Calculated properties

- MnFe3PdNi5 (Pmm2): r²SCAN (remark: doubtful: it relaxed to a cell whose proportions differ from the given one's by over 8%) mixing enthalpy with respect to Pmmm Fe4PdNi5 and Pmmm Mn4PdNi5 17.80 meV atom⁻¹, Hill-averaged Poisson ratio 0.323, polycrystalline longitudinal elastic wave velocity v_l 5.569 km/s, transverse sound velocity v_t of the polycrystalline aggregate 2.848 km/s, elastic Debye temperature θ_D 416.8 K